transition-state theory with Eckart tunneling on PBE0-D3(BJ)//ωB97X-D3(BJ) gives vapor-phase SiCl₂ insertion into a bond of TiF₄ producing Ti(SiCl₂F)F₃ (remark: the same calculation in ωB97M-V missed its lab check on rates; a lower saddle may exist; may be far slower at low pressure) a common logarithm of the high-pressure limiting rate coefficient in cm³ molecule⁻¹ s⁻¹ at 100 °C of -13.8, a common logarithm of the high-pressure limiting rate coefficient in cm³ molecule⁻¹ s⁻¹ at 200 °C of -13.9, a common logarithm of the high-pressure limiting rate coefficient in cm³ molecule⁻¹ s⁻¹ at 300 °C of -13.9 and a common logarithm of the high-pressure limiting rate coefficient in cm³ molecule⁻¹ s⁻¹ at 400 °C of -13.9.
transition-state theory with Eckart tunneling on ωB97M-V//ωB97X-D3(BJ) predicts that the gas-phase ligand exchange Ru(EtCp)(dmpd) + Al(CH3)3 → Ru(EtCp)(CH3) + Al(dmpd)(CH3)2 (dmpd: 2,4-dimethylpentadienyl) (remark: not checked against measurements; in ωB97M-V at 300 °C it's limited by the products' separation, so only an upper bound) has a common logarithm of the high-pressure limiting rate coefficient in cm³ molecule⁻¹ s⁻¹ at 100 °C of -43.8, a common logarithm of the high-pressure limiting rate coefficient in cm³ molecule⁻¹ s⁻¹ at 200 °C of -36.0, a common logarithm of the high-pressure limiting rate coefficient in cm³ molecule⁻¹ s⁻¹ at 300 °C of -30.8 and a common logarithm of the high-pressure limiting rate coefficient in cm³ molecule⁻¹ s⁻¹ at 400 °C of -27.2.
transition-state theory with Eckart tunneling on ωB97M-V//ωB97X-D3(BJ) predicts that the gas-phase oxidative addition Co(CH2CHCH2)(CO)2 + NH3 → CoH(CH2CHCH2)(NH2)(CO)2 (remark: this method missed its lab check on rates; may be far slower at low pressure) has a common logarithm of the high-pressure limiting rate coefficient in cm³ molecule⁻¹ s⁻¹ at 100 °C of -33.8, a common logarithm of the high-pressure limiting rate coefficient in cm³ molecule⁻¹ s⁻¹ at 200 °C of -29.5, a common logarithm of the high-pressure limiting rate coefficient in cm³ molecule⁻¹ s⁻¹ at 300 °C of -26.7 and a common logarithm of the high-pressure limiting rate coefficient in cm³ molecule⁻¹ s⁻¹ at 400 °C of -24.6.
transition-state theory with Eckart tunneling on r2SCAN-D4//ωB97X-D3(BJ) gives PtCl₂(CO)₂ + SiH₃ → PtCl(CO)₂ + SiH₃Cl (abstraction, gas phase) (remark: not checked against measurements; in ωB97M-V at 300 °C it's limited by collisions, so only an upper bound; overstated, as the saddle lies below the reactants; strong spin-orbit coupling is left out) a common logarithm of the high-pressure limiting rate coefficient in cm³ molecule⁻¹ s⁻¹ at 100 °C of -9.4, a common logarithm of the high-pressure limiting rate coefficient in cm³ molecule⁻¹ s⁻¹ at 200 °C of -9.4, a common logarithm of the high-pressure limiting rate coefficient in cm³ molecule⁻¹ s⁻¹ at 300 °C of -9.6 and a common logarithm of the high-pressure limiting rate coefficient in cm³ molecule⁻¹ s⁻¹ at 400 °C of -10.0.